Calculated properties

tetragonal B7NSb6 in I-4m2, no. 119 by PBEsol -> formation energy 0.55 eV/atom
monoclinic CSi6Sn in Pm, no. 6 by r²SCAN -> formation energy 0.25 eV/atom